First-principles data

Within r²SCAN ΔSCF on r²SCAN+rVV10 geometries, an O atom (bonded to C, and to Ta of the surface; O-C 1.28 Å, O-surface Ta 2.10 Å; one of 2 alike) of intact adsorbed Mo(CO)6 on clean c-TaN(100) with a distorted structure (coverage 0.65 per nm²) (remark: its lab check passed, but had no case like this; the thin slab distorts; the surface is metastable, as it has a lower form; the slab is probably too thin, so it may be 0.4 eV off) is found to have a core-level O 1s binding energy (from the Fermi level, calibrated to one measured line) of 531.63 eV. An O atom (bonded to H and C; donating an H bond to F) of intact adsorbed acetic acid on fluorinated monoclinic HfO$_{2}$($\bar{1}$11) surface (18.3 F/nm²) (coverage 0.76 per nm²) was studied in PBEsol ΔSCF on r²SCAN+rVV10 geometries (remark: its lab check passed, but had no case like this; the surface is metastable, as it has a lower form; a bond of the surface opens), where its core-level O 1s binding energy (from the vacuum level of the adsorbate-free surface, calibrated to one measured line) equals 540.55 eV and its core-level O 1s binding-energy shift (relative to the substrate's own line) equals 2.72 eV. A surface O atom (bonded to 3 Ti, and to In of the adsorbate; level with the adsorbate-free surface's top heavy atom) beside intact adsorbed InMe3 on O-terminated TiN(111) (1 ML of O on the sites of the next N layer, with H on one third of the O atoms) (coverage 1.08 per nm²) was studied in RPBE ΔSCF on r²SCAN+rVV10 geometries (remark: its lab check passed, but had no case like this; an idealized termination), where its core-level O 1s binding energy (from the Fermi level, calibrated to one measured line) equals 530.39 eV. An O atom (bonded to C; one of 2 alike) of gaseous dicarbonyl(cyclopentadienyl)cobalt (CoCp(CO)2) (isolated molecule) was studied in RPBE ΔSCF on r²SCAN+rVV10 geometries, where its core-level O 1s binding energy (from the vacuum level, calibrated to one measured line) equals 538.86 eV and its core-level O 1s binding-energy shift (relative to O bonded to 2 H in gaseous H2O) equals -1.04 eV. An O atom (bonded to C) of intact adsorbed tricarbonyl(1,3-cyclohexadiene)ruthenium on half-monolayer (2×1) phase of O in triply coordinated sites on Mo(110) (coverage 0.89 per nm²) was studied in RPBE ΔSCF on r²SCAN+rVV10 geometries (remark: its lab check passed, but had no case like this; at best metastable, as a reacted form is lower), where its core-level O 1s binding energy (from the Fermi level, calibrated to one measured line) equals 532.87 eV. Within HSE06 ΔSCF on r²SCAN+rVV10 geometries, a surface O atom (bonded to Ga and In, and to In of the adsorbate; 0.5 Å below the adsorbate-free surface's top heavy atom) beside the adsorbed product of the step O-H* + In(acac)3 → O-In(acac)2* + Hacac on OH-terminated amorphous InGaZnO$_{4}$ (6.9 OH nm⁻²) (coverage 0.86 per nm²) (remark: its lab check passed, but had no case like this; one small patch, and a learned potential made the glass; the surface is metastable, as it has a lower form; the product may have lower forms) is found to have a core-level O 1s binding energy (from the vacuum level of the adsorbate-free surface, calibrated to one measured line) of 534.74 eV and a core-level O 1s binding-energy shift (relative to the substrate's own line) of 0.21 eV. A surface O atom (bonded to Ti, and to Mo of the adsorbate; 0.3 Å above the adsorbate-free surface's top heavy atom) beside reacted MoF6 (split into F5Mo (on O and Ti) and F (on Ti)) on clean anatase TiO$_{2}$(101) (coverage 0.86 per nm²) was studied in HSE06 ΔSCF on r²SCAN+rVV10 geometries (remark: its lab check passed, but had no case like this; other products may be lower; less sure, as electrons probably drifted into a level that the hole pulls down), where its core-level O 1s binding energy (from the vacuum level of the adsorbate-free surface, calibrated to one measured line) equals 537.62 eV and its core-level O 1s binding-energy shift (relative to the substrate's own line) equals 1.98 eV. Within HSE06 ΔSCF on r²SCAN+rVV10 geometries, an O atom (bonded to O and Si of the surface) of adsorbed atomic O on dried amorphous SiO$_{2}$ surface with strained, exposed Si and a free OH density of 1.4 nm⁻² (coverage 0.69 per nm²) (remark: its lab check passed, but had no case like this; one small patch, and a learned potential made the glass; the surface is metastable, as it has a lower form; a bond of the surface opens; less sure, as electrons probably drifted into a level that the hole pulls down) is found to have a core-level O 1s binding energy (from the vacuum level of the adsorbate-free surface, calibrated to one measured line) of 539.58 eV and a core-level O 1s binding-energy shift (relative to the substrate's own line) of 1.42 eV.